According to MACE-MPA-0 (machine-learned potential), Zr2N2O (I4/mmm, tetragonal) has a Debye characteristic temperature from elastic data of 279.1 K.

At the GGA-PBE level, Au3KO2 (P-3m1, trigonal) shows a mean atomic volume of 25 Å³ per atom.

According to GGA-PBEsol, GeTeO4 (Cmmm, orthorhombic) (at 5 GPa) has a hole eff. mass (directional harmonic avg.) of 0.563 mₑ.

According to rev-vdW-DF2, ZnSnO2 (P4/nmm, tetragonal) has a mean atomic volume of 15 Å³ per atom.